First-principles data

Formula & Symmetry & Case & Functional & Remark & Result \\
\hline
rock-salt LaTe & Fm-3m & at 1.5 GPa & DFT-PBEsol & - & electronic density of states near the Fermi level (within about 0.2 eV) 0.664 states/eV per atom; average Fermi velocity 6.650 10⁵ m/s; intraband plasma frequency ωp (isotropic average) 5.066 eV; (ρλ)_avg over directions 13.55 10⁻¹⁶ Ω m² \\
W5Nb3 & R32, rhombohedral & - & DFT-PBEsol & - & electronic density of states near the Fermi level (within about 0.2 eV) 0.781 states/eV per atom; Voigt–Reuss–Hill shear modulus 76.85 GPa; E_VRH 209.9 GPa; C11 357.5 GPa; C12 195.5 GPa; C13 229.0 GPa \\
β-lithium aluminide & - & [111] axis strained uniaxially by +1.5% & PBE+D4 & - & electronic density of states near the Fermi level (within about 0.2 eV) 0.175 states/eV per atom; average Fermi velocity 5.544 10⁵ m/s; energy relative to the unstrained structure 1.236 meV/atom; uniaxial stress (tension positive) 1.763 GPa \\
AuGa2 & Fm-3m, cubic & under an applied pressure of 10 GPa & WC & - & electronic density of states near the Fermi level (within about 0.2 eV) 0.273 states/eV per atom; average Fermi velocity 11.62 10⁵ m/s \\
CaAl2Ge2 & P-3m1, trigonal & - & revPBE+D3(BJ) & - & electronic density of states near the Fermi level (within about 0.2 eV) 0.115 states/eV per atom \\
hcp yttrium & P63/mmc, hexagonal & - & PW91 & - & electronic density of states near the Fermi level (within about 0.2 eV) 1.990 states/eV per atom; average Fermi velocity 2.541 10⁵ m/s \\
B2 IrAl & Pm-3m, cubic & biaxial ε∥ = -1.5%, (001) plane & DFT-r2SCAN & - & electronic density of states near the Fermi level (within about 0.2 eV) 0.278 states/eV per atom; intraband plasma frequency ωp (isotropic average) 4.535 eV; basal-plane Drude plasma energy ħω_p 4.306 eV; ħω_p,c 4.960 eV; (ρλ)_avg over directions 18.84 10⁻¹⁶ Ω m²; basal-plane ρλ 28.25 10⁻¹⁶ Ω m² \\
nickel trialuminide & P-6m2, hexagonal & - & revPBE & - & electronic density of states near the Fermi level (within about 0.2 eV) 0.416 states/eV per atom \\
MoPt & Pmma, orthorhombic & - & DFT-PBE & doubtful: the average over energy may be far from the value at the Fermi level itself, and can even change the other way & electronic density of states near the Fermi level (within about 0.2 eV) 0.758 states/eV per atom \\
ZrRuCoSi2 & I-4m2, tetragonal & - & LAK & doubtful: the average over energy may be far from the value at the Fermi level itself, and can even change the other way & electronic density of states near the Fermi level (within about 0.2 eV) 0.414 states/eV per atom \\
cubic Laves phase SrIr2 & - & - & DFT (LDA) & - & electronic density of states near the Fermi level (within about 0.2 eV) 1.034 states/eV per atom \\
Ti2CN & R3m, rhombohedral & - & DFT-PBE & - & electronic density of states near the Fermi level (within about 0.2 eV) 0.423 states/eV per atom; average Fermi velocity 3.918 10⁵ m/s \\
Ru2Rh & P-3m1, trigonal & - & DFT-r2SCAN & - & electronic density of states near the Fermi level (within about 0.2 eV) 1.005 states/eV per atom; average Fermi velocity 5.606 10⁵ m/s \\
ScAg2Ga & Fm-3m, cubic & - & DFT-r2SCAN & - & electronic density of states near the Fermi level (within about 0.2 eV) 0.345 states/eV per atom; average Fermi velocity 6.658 10⁵ m/s \\
L12 Pt3Sn & - & biaxial ε∥ = -1%, (001) plane & DFT-PBEsol & - & electronic density of states near the Fermi level (within about 0.2 eV) 0.286 states/eV per atom; average Fermi velocity 3.275 10⁵ m/s; intraband plasma frequency ωp (isotropic average) 2.371 eV; basal-plane Drude plasma energy ħω_p 2.467 eV; ħω_p,c 2.167 eV; (ρλ)_avg over directions 30.75 10⁻¹⁶ Ω m² \\
LiPdGa2 & Fm-3m, cubic & - & DFT-PBEsol & - & electronic density of states near the Fermi level (within about 0.2 eV) 0.226 states/eV per atom; average Fermi velocity 10.65 10⁵ m/s; Voigt–Reuss–Hill shear modulus 33.32 GPa; E_VRH 89.87 GPa; C11 111.9 GPa; C12 92.42 GPa \\
A15 trivanadium silicide & Pm-3n, cubic & under an applied pressure of 9 GPa & DFT-PBEsol & - & electronic density of states near the Fermi level (within about 0.2 eV) 1.445 states/eV per atom \\
TaVC2 & P-6m2, hexagonal & cell parameters taken from TaNbC2 & DFT-PBE & - & electronic density of states near the Fermi level (within about 0.2 eV) 0.655 states/eV per atom; average Fermi velocity 3.897 10⁵ m/s \\
Nb2CN & P3m1, trigonal & - & DFT-PBEsol & - & electronic density of states near the Fermi level (within about 0.2 eV) 0.699 states/eV per atom; average Fermi velocity 3.661 10⁵ m/s; intraband plasma frequency ωp (isotropic average) 4.888 eV; basal-plane Drude plasma energy ħω_p 3.961 eV; ħω_p,c 6.348 eV; (ρλ)_avg over directions 8.965 10⁻¹⁶ Ω m² \\
α-hafnium & - & [0001]–[11-20] shear strain: +3% & revPBE & - & electronic density of states near the Fermi level (within about 0.2 eV) 0.794 states/eV per atom; average Fermi velocity 3.947 10⁵ m/s; intraband plasma frequency ωp (isotropic average) 4.094 eV; (ρλ)_avg over directions 14.09 10⁻¹⁶ Ω m²; energy relative to the unstrained structure 3.693 meV/atom; shear stress 1.688 GPa \\
RhPtRuAl3 & P4mm, tetragonal & - & DFT-PBE & - & electronic density of states near the Fermi level (within about 0.2 eV) 0.234 states/eV per atom \\
AuCu3-type YIn3 & Pm-3m & -1.5% biaxial strain in the (001) plane & DFT-PBE & - & electronic density of states near the Fermi level (within about 0.2 eV) 0.452 states/eV per atom; energy relative to the unstrained structure 6.335 meV/atom; mean biaxial stress (tension positive) -1.823 GPa \\
molybdenum phosphide & P-6m2, hexagonal & under an applied pressure of 8 GPa & DFT-PBEsol & - & electronic density of states near the Fermi level (within about 0.2 eV) 0.361 states/eV per atom; average Fermi velocity 6.612 10⁵ m/s; Voigt–Reuss–Hill shear modulus 158.3 GPa; E_VRH 397.9 GPa; C11 408.9 GPa; C12 159.7 GPa \\
W3Ag & Pm-3m & - & PBE+SOC & - & electronic density of states near the Fermi level (within about 0.2 eV) 0.608 states/eV per atom; average Fermi velocity 5.569 10⁵ m/s \\